crystal	symmetry	case	functional	remark	surface energy σ [J m-2]
bismuth indium telluride (BiInTe)	P-3m1	(10-10) surface plane	r²SCAN+rVV10	perhaps lowered by a distortion	0.5
Li2CaAu3	P63/mmc	(11-20) surface	DFT-r2SCAN	-	0.8
Na3GdI2Br4(010)	P21/c	-	DFT-r2SCAN	-	0.2
strontium indium ruthenium oxide (Sr2InRuO6)	P21/c	(10-1) surface plane	DFT-r2SCAN	-	1.4
Ca2ScTaO6	P21/c	(11-3) surface	DFT-r2SCAN	-	1.4
Mg18Zn8TiO27	R-3m	(11-1) surface	DFT-r2SCAN	-	0.9
HfNi6Si4	R-3m	(0001) surface	DFT-r2SCAN	-	2.0
calcium bismuth oxide (Ca3Bi2O7)	Cmc21	(310) surface plane	r²SCAN+rVV10	perhaps lowered by a distortion	0.9
cesium terbium bromide (Cs3Tb2Br9)	R-3c	(01-12) surface plane	r²SCAN+rVV10	-	0.2
scheelite LiLuF4(112)	-	-	DFT-r2SCAN	-	0.7
thallium silver cadmium telluride (TlAgCdTe3)	Cm	(112) surface plane	r²SCAN+rVV10	-	0.4
Ga16AsN15(111)	Im-3m	-	DFT-r2SCAN	-	0.4
TiO(SO4)	C2/c	(010) surface plane	DFT-r2SCAN	-	0.6
intermetallic SmPt4Al6(10-10)	P-6m2	-	DFT-r2SCAN	-	1.5
palladium phosphide (Pd15P2)	R-3	(11-23) surface plane	r²SCAN+rVV10	-	1.9
Y4AgS2	Cmcm	(023) surface	DFT-r2SCAN	-	1.0